With MACE-MPA-0+D3(BJ) (machine-learned potential), we obtain for BaTiO2S (Pmm2) a formation energy of -2.69 eV/atom.

With PET-OMAD-S (machine-learned potential), we obtain for Al3AsSb2 (P3m1) a formation energy of -0.19 eV/atom.